Computed values

Q: What does rVV10 give for C4Cl6 in R-3m (at 4.5 GPa)?
A: The electron effective mass is 1.61 m₀.

Task: estimate the PBEsol result for orthorhombic GaFe3N in Cmcm ((001) biaxial strain, ε = +0.5%).
Answer: net spin moment 0.88 Bohr magnetons per atom

Q: What does r2SCAN give for tetragonal Nb7Si in I4/mmm?
A: The formation energy from the elements is -0.10 eV atom⁻¹.

Q: What does TASK give for cubic ordered Sr0.75Ca0.25O in Pm-3m?
A: The electron effective mass is 0.56 m₀.

Task: estimate the HSE06 result for monoclinic HfPbSiO5 in C2/c (remark: doubtful).
Answer: electron effective mass 1.32 m₀

Task: estimate the r2SCAN result for tetragonal CaAs2O4 in I4/mmm.
Answer: electron effective mass 0.29 m₀

Task: estimate the BEEF-vdW result for Be4Mg2SeTe5 in Cm (at 2 GPa) (remark: doubtful).
Answer: directional harmonic mean hole mass ⟨1/mh*⟩⁻¹ 0.397 m₀

Task: estimate the MACE-MPA-0 (machine-learned potential) result for trigonal SnCuNi3Ca2Si in P3m1.
Answer: formation energy from the elements -0.37 eV atom⁻¹